First-principles data

Crystal	System	Functional	Remark	Effective coordination number in cation layer 1 (counted from the surface, mean of both faces)	Effective coordination number in cation layer 2 (counted from the surface, mean of both faces)	Effective coordination number in cation layer 3 (counted from the surface, mean of both faces)
unsupported 6-cation-layer HfO2 (100) slab cleaved from the monoclinic P21/c phase	H2O adsorbed on both faces, 2 per 27 Å² on each	r2SCAN+rVV10	not checked against measurements	6.8	6.75	6.8
a free-standing (001) film of 6 cation layers cut from tetragonal (P42/nmc) Hf0.5Zr0.5O2	indexed on a 3.6 × 3.6 × 5.2 Å cell, Hf and Zr in alternate planes, with 2 H2O taken up on each face per 26 Å² cell	r2SCAN+rVV10	not checked against measurements; it may have no barrier to the lower form; only metastable	6.2	6.3	6.4
slab model of the orthorhombic Pbcn ZrO2 (001) surface (free-standing, 6 cation layers)	5.0 x 5.6 x 5.2 Å reference cell for hkl, uncovered surfaces	r2SCAN+rVV10	not checked against measurements; the Pbcn crystal isn't quite a minimum; the film left that phase as it relaxed, and what it became depends on the search	4.9	6.4	6.4
self-standing TiO2(100) film of 6 cationic layers derived from the bulk brookite structure	indexed with a = 9.2 Å, b = 5.4 Å, c = 5.1 Å, 1 × (O → 2 Cl) per 28 Å² surface cell on each side	r2SCAN+rVV10	not checked against measurements	5.1	5.9	5.8